compound; space group; case; functional; volume [Å³/atom]
SnSi2S; Cm; at 1.5 GPa; rev-vdW-DF2; 21.2
ordered Si₀.₈₇₅Ge₀.₁₂₅; Cm, No. 8; -; PBEsol; 20.3